compound, method, remark, activation barrier from the adsorbed reactant [eV]
*CHCHCCH → *CHCCHC + *H over Ir(100), RPBE//rev-vdW-DF2, -, 0.87
*MoO2I2 → *MoO2I + *I over Mo(111), rev-vdW-DF2, this method missed its lab check; a bond is so stretched that an adsorbate may be little more than its pieces; it probably has a faster way to split, 0.49